Calculated properties

We ran hybrid DFT (HSE06) on InCsO2 [R-3m] and found that its calculated lowest direct bandgap is 3.69 eV. We ran hybrid DFT (HSE06) on MoNbRbO6 [R3m] and found that its calculated lowest direct bandgap is 3.43 eV.